We ran optB88-vdW on 2H-Si0.5Ge0.5 and found that its incompressibility is 71 GPa. When ZrLu3S4 (No. 221) is calculated with PBE, the incompressibility is 108 GPa.